| compound | space group | method | volume [Å³ per atom] |
|---|---|---|---|
| NiSb2F8 | C2/c | r2SCAN+U | 17.2 |
| RbInPu2Br8 | P2/m | r2SCAN+rVV10 | 38.0 |
| Mn2F7 | C2/m | r2SCAN+U | 13.3 |
| Y4AuN3 | P63/mmc | r2SCAN | 17.0 |
| ScMgRh4 | F-43m | r2SCAN | 16.0 |
| CsPuH2Cl8 | P-1 | r2SCAN+rVV10 | 26.2 |
| ScHfIrPt | F-43m | r2SCAN | 17.5 |
| NbGe | P2_13 | r2SCAN | 16.9 |